DFT results

Formula  Symmetry  Case  Theory  Remark  Surface energy γ [J m⁻²]
magnesium tantalum oxide Mg$_{5}$Ta$_{4}$O$_{15}$  No. 1  (001) slab  DFT (r2SCAN)  -  1.00
Sc3Hf2B4N3  P63/mmc  (10-14) surface  DFT (r2SCAN)  -  2.87
MgAl2GeP4  Pmn21  (110) surface  DFT (r2SCAN)  -  0.83
lanthanum titanium nitride La$_{3}$Ti$_{20}$N$_{30}$  No. 10  (001) slab  DFT (r2SCAN)  -  1.20
lithium strontium tantalum oxide LiSr$_{2}$TaO$_{5}$  No. 74  (011) slab  DFT (r2SCAN)  -  1.04
lanthanum titanium ruthenium oxide La$_{2}$TiRuO$_{6}$  No. 14  (010) slab  DFT (r2SCAN)  -  1.40
Ta6CN2  P-31m  (21-31) surface  DFT-PBEsol  -  3.18
C3F4  Pbcn  (010) surface  r2SCAN+rVV10  -  0.19
Y3Th2Sn3  P63/mcm  (0001) surface  DFT (r2SCAN)  -  1.05
Mn-Ga-Al compound Mn$_{3}$Ga$_{2}$Al  No. 65  (010) slab  DFT (r2SCAN)  -  1.33
CaLaMgTaO6  Pc  (101) surface  DFT (r2SCAN)  -  1.47
lithium aluminum sulfide LiAlS$_{2}$  No. 115  (210) slab  r2SCAN+rVV10  -  0.85
Li4Ir7As6  Im-3m  (211) surface  DFT (r2SCAN)  -  1.41
BaGeAs$_{2}$O$_{6}$  No. 205  (211) slab  DFT (r2SCAN)  perhaps lowered by a distortion  0.43
pyrochlore-type Pm$_{2}$Zr$_{2}$O$_{7}$  -  (111) slab  DFT (r2SCAN)  -  1.10
TiW4C5  R-3m  (01-12) surface  DFT (r2SCAN)  -  3.61